Q: What does r2SCAN give for the Ti_Sn^0 defect in SnTi2Mg (P4/mmm) (32-atom cell)?
A: The average displacement of first-nearest-neighbor atoms away from the defect site is -0.067 angstrom and the largest host-atom relaxation distance is 0.095 angstrom.

Q: What does r2SCAN give for the V_S^0 defect (next to 4 Cd) in Cd5MgS2Se4 (R3) (24-atom cell)?
A: The average displacement of first-nearest-neighbor atoms away from the defect site is -0.359 angstrom and the largest host-atom relaxation distance is 0.674 angstrom.